Al2InPSb2 (P3m1)
functional: rev-vdW-DF2
theoretical energy gap between occupied and unoccupied states: 0.000 eV

Ca2AuZn2As3 (calcium gold zinc arsenide) (P6_3/mmc)
functional: PBEsol
theoretical energy gap between occupied and unoccupied states: 0.000 eV

Rb3BiF6 (rubidium bismuth fluoride) (R3), neutral Rb vacancy (site 3 of 3), 30-atom cell
functional: DD-RSH-CAM
theoretical energy gap between occupied and unoccupied states: 4.727 eV
net magnetic moment of the simulation cell (spin only): 1 Bohr magnetons
maximum site-projected spin moment: 0.220 Bohr magnetons

TlIO3 (R3m), neutral I vacancy, 45-atom cell
functional: PBE0
theoretical energy gap between occupied and unoccupied states: 2.919 eV
net magnetic moment of the simulation cell (spin only): 1 Bohr magnetons
maximum site-projected spin moment: 0.336 Bohr magnetons

LiLa2FeO6 (R-3), Hf substituting for La, 1 in 8
functional: M05-2X
remark: not the ground state
theoretical energy gap between occupied and unoccupied states: 4.310 eV
net magnetic moment of the simulation cell (spin only): 11 Bohr magnetons
maximum site-projected spin moment: 3.329 Bohr magnetons

chalcopyrite AgInS2 (I-42d), Co substituting for In, 1 in 8
functional: HSE06
theoretical energy gap between occupied and unoccupied states: 0.661 eV
net magnetic moment of the simulation cell (spin only): 4 Bohr magnetons
maximum site-projected spin moment: 2.708 Bohr magnetons

SnSi7Ge8 (Pmm2), substitutional Pb on the Si site (site 4 of 5), 1 in 14
functional: LDA
theoretical energy gap between occupied and unoccupied states: 0.167 eV

ScNiF5 (C2/c), neutral F interstitial, 28-atom cell
functional: HSE06
remark: not the ground state
theoretical energy gap between occupied and unoccupied states: 0.272 eV
net magnetic moment of the simulation cell (spin only): 9 Bohr magnetons
maximum site-projected spin moment: 2.335 Bohr magnetons

Ga2In2PAs3 (Pm), neutral As on the In site (site 2 of 4), 32-atom cell
functional: r²SCAN
theoretical energy gap between occupied and unoccupied states: 0.000 eV

GeBi4S7 (Cm), neutral Ge on the S site (site 5 of 7), 36-atom cell
functional: HSE06
theoretical energy gap between occupied and unoccupied states: 0.000 eV

Ta2Nb4As3P3 (C2), neutral P-on-As antisite (next to 4 Nb and 2 Ta), 36-atom cell
functional: r2SCAN+rVV10
theoretical energy gap between occupied and unoccupied states: 0.000 eV

GdBiO3 (Cm), neutral Gd vacancy, 30-atom cell
functional: DD-RSH-CAM
theoretical energy gap between occupied and unoccupied states: 2.115 eV
net magnetic moment of the simulation cell (spin only): 36 Bohr magnetons
maximum site-projected spin moment: 6.980 Bohr magnetons

Zn2HgSTe2 (P3m1), substitutional Cu on the Zn site (next to 4 Te), 1 in 8
functional: LDA
theoretical energy gap between occupied and unoccupied states: 0.000 eV

AlB5P5As (Pm), neutral P vacancy (site 2 of 5), 24-atom cell
functional: r²SCAN
theoretical energy gap between occupied and unoccupied states: 0.000 eV

SiP2O7 (P2_1/c), substitutional In on the Si site, 1 in 4
functional: HSE06
remark: doubtful: the k-points may have missed a band edge, or a crossing of bands
theoretical energy gap between occupied and unoccupied states: 0.101 eV

Al2Ga4P3Sb3 (P3m1), neutral Al vacancy (next to 3 P and 1 Sb), 36-atom cell
functional: HSE06
theoretical energy gap between occupied and unoccupied states: 0.000 eV